LiMgBN2 in I-4m2, gap: own, wavelength: 589, thickness: 500 / r2SCAN with independent particles and r2SCANh's gap, at long wavelengths / independent-particle refractive index in the long-wavelength limit: 1.744 / IPA birefringence Δn(0) in the static limit: 0.245